When initially bare rutile SnO2(110), after adsorbing 2.3 HF per nm² (1.29 nm² cell) is calculated with r2SCAN+rVV10 (remark: sensitive to the slab's thickness), the mean Bader charge (added F bonded to 1 Sn) is -0.75 e and the mean F-Sn bond length (added F bonded to 1 Sn) is 1.957 Å.
We ran r2SCAN+rVV10 on the band of the umbrella of CH3 bonded to N (mixed with the antisymmetric deformation of CH3 bonded to Mo and Si; 2 modes per cell) at the reacting site after the step SiMe3(NMe2) → SiMe3* + NMe2* on uncovered (110) face of molybdenum (cell area 1.1 nm²) (remark: such values missed their lab check in r2SCAN+rVV10; the product may have lower forms) and found that its harmonic wavenumber (intensity-weighted mean) is 1438 cm-1.
When a Zr atom (in Cl3Zr; bonded to 3 Cl, and to 2 O of the surface) of the adsorbed product of the step O-H* + ZrCl4 → O-ZrCl3* + HCl on amorphous HfO2 with 6.7 OH groups/nm² (adsorption density 0.84 nm⁻²) is calculated with r2SCAN ΔSCF on r2SCAN+rVV10 geometries (remark: its lab check passed, but had no case like this; one small patch, and a learned potential made the glass; its calibration, in a metal, may not carry over; the product may have lower forms; less sure for a transition metal in a compound), the core-level Zr 3d5/2 binding energy (from the vacuum level of the adsorbate-free surface, calibrated to one measured line) is 186.43 eV.
We ran HSE06-D3(BJ)//r2SCAN+rVV10 with a ωB97M-V cluster correction on the reaction O-AlEt2* + H2O2 → O-AlEt(OOH)* + C2H6 (co-reactant's ligand exchange; following O-H* + AlEt3 → O-AlEt2* + C2H6; the grafted Al is bonded to one O and one OH of the surface) on (101) face of α-cristobalite (SiO2) bearing 4.9 single silanols (≡Si–OH) per square nanometre (1.63 nm² supercell) (remark: r2SCAN+rVV10 missed its lab check on barriers) and found that its activation barrier (from the adsorbed state) is 0.97 eV, its transition-state energy (relative to the separated reactants) is 0.11 eV and its reverse barrier (from the adsorbed products) is 1.40 eV.
We ran rev-vdW-DF2//r2SCAN+rVV10 on the etch reaction SnF4(s) + Hdmae(g) → SnF3(dmae)(g) + HF(g) (dmae = 2-dimethylaminoethoxide) of crystalline SnF4 [I4/mmm] (remark: only r2SCAN+rVV10 has a lab check's verdict) and found that its overall reaction energy per atom removed is 0.69 eV.
When a Ga atom (bonded to 4 O; 2.54 Å from the defect) at interstitial H (charge -1; as H on metal; nearest metals In at 1.8 Å, In at 2.3 Å, Ga at 2.5 Å, In at 3.2 Å and Ga at 3.5 Å) in amorphous indium-gallium oxide (2:1 In:Ga) is calculated with DFT (r2SCAN) (remark: not checked against measurements; a learned potential made the glass; usually not the lowest form at this charge; without the cell's charged background, about 0.2 eV higher per unit of positive charge; with the core hole its sign may differ), the initial-state Ga 1s binding-energy shift (relative to its element's mean in the defect-free film) is -0.31 eV and the initial-state Ga 1s binding-energy shift (relative to the same atom without the defect) is 0.06 eV.
When an O vacancy capturing one H in amorphous In-W-O (In:W = 5:1) (q = -1, H–W = 1.77 and 2.05 Å, nearest O at 2.28 Å from H) is calculated with DFT (r2SCAN) (remark: a learned potential made the glass; this method's wavenumbers just missed their lab check), the highest harmonic wavenumber of H is 1811 cm-1 and the Bader charge of H is -0.42 e.
We ran ωB97X-D3(BJ) on the transition state of the gas-phase reaction CoCp(CO)2 + SiH(OSiH3)3 → CoH(CO)2 + Si(OSiH3)3(cyclo[CHCHCHCHCH]) (triplet path; second reactant: a molecular model of a hydride; surface modeled: silica) and found that its Si-C distance (forming bond) is 2.19 Å and its Si-C Mayer bond order (forming bond) is 0.58.